Calculated properties

bond-breaking step SiH4* → SiH3* + H* on chlorine-precovered molybdenum (321), 7.2 Cl nm⁻², in-plane cell area 1.11 nm² by harmonic transition-state theory on r²SCAN+rVV10//rev-vdW-DF2 (remark: the same calculation in rev-vdW-DF2 missed its lab check on clean surfaces' barriers; an adsorbed state may be short-lived; it may split as it lands) => log10 of the forward rate coefficient in s⁻¹ at 200 °C 13.0, log10 of the forward rate coefficient in s⁻¹ at 300 °C 13.1, log10 of the forward rate coefficient in s⁻¹ at 400 °C 13.1
reaction Ir(EtCp)(chd)* → Ir(chd)* + (EtCp)* on Ir(111) precovered with 5.6 NH per nm², 1.61 nm² cell, chd: 1,3-cyclohexadiene by harmonic transition-state theory on RPBE//rev-vdW-DF2 (remark: the layer rearranges into a lower form than its reference; counts from the reactant's rearranged layer; the top may be too high, as its layer is in a higher form than the reactant's; the search may have missed a lower arrangement of the layer; the path may rise further; only an estimate, as no saddle converged; may be too fast, as any rise to the separated fragments isn't counted; the reactant is unbound in this method, so this means little) => log10 of the forward rate coefficient in s⁻¹ at 200 °C -8.3, log10 of the forward rate coefficient in s⁻¹ at 300 °C -4.6, log10 of the forward rate coefficient in s⁻¹ at 400 °C -2.0
the reaction Rh(MeCp)(chd)* → Rh(MeCp)* + chd* on Rh(211) precovered with 7.3 CO per nm², 1.78 nm² cell, chd: 1,3-cyclohexadiene by harmonic transition-state theory on RPBE//rev-vdW-DF2 (remark: the saddle has no imaginary mode on a rigid slab; the layer rearranges into a higher form than its reference, and a lower one may exist; the saddle is mainly another motion than the bond's breaking; may be too fast, as any rise to the separated fragments isn't counted; the reactant is unbound in this method, so this means little) => log10 of the forward rate coefficient in s⁻¹ at 200 °C -14.0, log10 of the forward rate coefficient in s⁻¹ at 300 °C -9.4, log10 of the forward rate coefficient in s⁻¹ at 400 °C -6.2
*NH3 + *I → *NH2 + *HI on NiSi(010) (Ni/Si-terminated, cell axes b < a < c) by harmonic transition-state theory on r²SCAN+rVV10//rev-vdW-DF2 (remark: the same calculation in rev-vdW-DF2 missed its lab check on barriers) => log10 of the forward rate constant in s⁻¹ at 200 °C, per site at unit coverages -3.2, log10 of the forward rate constant in s⁻¹ at 300 °C, per site at unit coverages -0.3, log10 of the forward rate constant in s⁻¹ at 400 °C, per site at unit coverages 1.8, log10 of the reverse reaction rate per site in s⁻¹ at unit coverages and 300 °C 11.1
reaction Ru(cymene)(chd)* → Ru(chd)* + cymene* on Ru(0001) precovered with 5.0 O per nm², 1.59 nm² cell, chd: 1,3-cyclohexadiene, cymene: p-cymene by harmonic transition-state theory on RPBE//rev-vdW-DF2 (remark: DFT didn't follow the whole path; may be too fast, as any rise to the separated fragments isn't counted; the reactant is unbound in this method, so this means little) => log10 of the forward rate coefficient in s⁻¹ at 200 °C -8.2, log10 of the forward rate coefficient in s⁻¹ at 300 °C -4.8, log10 of the forward rate coefficient in s⁻¹ at 400 °C -2.3
cleavage of AlHBr* into AlBr* + H* on a D0₂₃ ZrAl3(110) slab terminated by Al by harmonic transition-state theory on optB88-vdW//rev-vdW-DF2 (remark: the same calculation in rev-vdW-DF2 missed its lab check on barriers) => log10 of the forward rate coefficient in s⁻¹ at 200 °C 10.7, log10 of the forward rate coefficient in s⁻¹ at 300 °C 11.2, log10 of the forward rate coefficient in s⁻¹ at 400 °C 11.6, log10 of the reverse reaction rate per site in s⁻¹ at unit coverages and 300 °C 12.0
dissociation of MoOCl4* into MoOCl3* and Cl* on the Si-terminated (112) surface of tetragonal MoSi2 precovered with 6.5 Cl atoms/nm², in-plane cell area 1.24 nm² by harmonic transition-state theory on rev-vdW-DF2 (remark: this method missed its lab check on clean surfaces' barriers; the surface itself rearranges; the layer rearranges into a higher form than its reference, and a lower one may exist; an adsorbed state may be short-lived; the saddle has no imaginary mode on a rigid slab; may include a further rebuilding of the surface; may be too fast, as any rise to the separated fragments isn't counted) => log10 of the forward rate coefficient in s⁻¹ at 200 °C 3.2, log10 of the forward rate coefficient in s⁻¹ at 300 °C 4.4, log10 of the forward rate coefficient in s⁻¹ at 400 °C 5.3
reaction Hf(MeCp)2(CH3)* → Hf(MeCp)(CH3)* + (MeCp)* on Hf/N-terminated HfN(100) by harmonic transition-state theory on RPBE//rev-vdW-DF2 (remark: DFT didn't follow the whole path) => log10 of the forward rate coefficient in s⁻¹ at 200 °C 7.4, log10 of the forward rate coefficient in s⁻¹ at 300 °C 8.5, log10 of the forward rate coefficient in s⁻¹ at 400 °C 9.3, log10 of the reverse reaction rate per site in s⁻¹ at unit coverages and 300 °C -2.6
surface reaction CH3C(CH2)OH_ads → CH3C(CH)OH_ads + H_ads on RuAl(110), Al/Ru termination by harmonic transition-state theory on RPBE//rev-vdW-DF2 => log10 of the forward rate coefficient in s⁻¹ at 200 °C 12.0, log10 of the forward rate coefficient in s⁻¹ at 300 °C 12.2, log10 of the forward rate coefficient in s⁻¹ at 400 °C 12.4, log10 of the reverse reaction rate per site in s⁻¹ at unit coverages and 300 °C 8.1, log10 γ at 300 °C, γ = reaction probability per gas-surface collision -3.7
the reaction Al(CH3)2* + CuCl* → Al(CH3)2Cl* + Cu* on Al/Cu-terminated η2-CuAl(001) (axes b < c < a) by harmonic transition-state theory on rev-vdW-DF2 (remark: this method missed its lab check on barriers) => log10 of the forward rate constant in s⁻¹ at 200 °C, per site at unit coverages 9.8, log10 of the forward rate constant in s⁻¹ at 300 °C, per site at unit coverages 10.3, log10 of the forward rate constant in s⁻¹ at 400 °C, per site at unit coverages 10.7, log10 of the reverse reaction rate per site in s⁻¹ at unit coverages and 300 °C 11.0
reaction NiCp(NO)* → Ni(cyclo[CCHCHCHCH])(NO)* + H* on Al/Ni-terminated NiAl(110) precovered with 22.4 Ni per nm², in-plane cell area 0.94 nm² by harmonic transition-state theory on RPBE//rev-vdW-DF2 (remark: the surface itself rearranges; the layer rearranges into a higher form than its reference, and a lower one may exist; an adsorbed state may be short-lived; may be too fast, as any rise to the separated fragments isn't counted) => log10 of the forward rate coefficient in s⁻¹ at 200 °C 6.8, log10 of the forward rate coefficient in s⁻¹ at 300 °C 7.9, log10 of the forward rate coefficient in s⁻¹ at 400 °C 8.7